Simulation summary

compound, symmetry, case, method, workfunction [eV], experiment
CaCo₂As₂, -, "film with its surfaces parallel to the (101) planes, about 11 Å thick, orientation given in the ordered crystal's axes, with antimony in place of the outermost arsenic", rVV10, 4.55, -
θ-TaN(11-20) surface, P-6m2, 4.4 Å thick, PBE, 4.17, "TaN (phase not stated): work function = 4.3 eV (film, approximate, gate metal)"